Calculations on Ag₂TeSO₆ in Cm, monoclinic with PBEsol+D3 (remark: doubtful: it includes the strain energy of another functional's geometry) yield an energy of mixing from AgSO3 and AgTeO3 in the C2/m structure of 34.52 meV/atom.